Simulation summary

ZnCd4SSe2Te2 (Cm) was studied in PBE, where its ΔH_mix relative to Zn₅SSe₂Te₂ (Cm) and Cd₅SSe₂Te₂ (Cm) equals 8.156 meV/atom.